ScMnRuSi₂ [I4̄m2], neutral silicon antisite on the scandium site (Si_Sc), 25 atoms per supercell, pure elements as reference / r2SCAN meta-GGA / E_f: 4.48 eV
TaWMo2N4 [C2], neutral Mo vacancy (site 2 of 2), 24-atom cell, from the pure elements / r²SCAN+SOC (remark: doubtful: it includes the strain energy of another functional's geometry) / E_f: -1.55 eV
Sc3InO2 [Pmmn], neutral Sc interstitial, 24-atom cell, from the pure elements / MACE-MPA-0 (machine-learned potential) / E_f: 3.49 eV
Ga₄AsSb₃ [P4̄m2], neutral interstitial copper (Cuᵢ), 32 atoms per supercell, pure elements as reference / r2SCAN meta-GGA / E_f: 1.75 eV
Ce₂Fe₁₂Co₅ [R3̄m], neutral cobalt monovacancy (V_Co) (13-fold site), 38 atoms per supercell, pure elements as reference / r2SCAN meta-GGA (remark: doubtful) / E_f: 2.04 eV
Ga₆AlN₇ [Cm], neutral gallium monovacancy (V_Ga) (site 3 of 6), 28 atoms per supercell, pure elements as reference / PET-OMat-S (machine-learned potential) / E_f: 7.12 eV
Ag₂SnAsSe₄ [P1], neutral arsenic monovacancy (V_As), 32 atoms per supercell, pure elements as reference / r2SCAN meta-GGA (remark: doubtful: the cells may differ in a second way, such as a distortion that only some of them made, so their differences needn't come from the stated change) / E_f: 0.00 eV
Co₃NiSi₈ [C2/m], neutral silicon monovacancy (V_Si) (site 4 of 4), 36 atoms per supercell, pure elements as reference / SevenNet-l3i5 (machine-learned potential) / E_f: 1.80 eV
ZnAl2Se4 [P-42m], neutral Se interstitial, 56-atom cell, from the pure elements / DFT-LDA (remark: doubtful: it includes the strain energy of another functional's geometry) / E_f: 1.75 eV
Sr₂NiCuAs₂ [P6̄m2], neutral copper antisite on the arsenic site (Cu_As) (next to 3 Ni), 24 atoms per supercell, pure elements as reference / r2SCAN meta-GGA (remark: doubtful) / E_f: 3.37 eV
NbW₂AlN₄ [Pm], neutral nitrogen monovacancy (V_N) (site 2 of 4), 32 atoms per supercell, pure elements as reference / HSE06 hybrid DFT (remark: doubtful: it includes the strain energy of another functional's geometry) / E_f: 1.43 eV
SrAg₄In₈ [C2/m], neutral indium self-interstitial (Inᵢ), 26 atoms per supercell, pure elements as reference / SevenNet-l3i5 (machine-learned potential) / E_f: 0.73 eV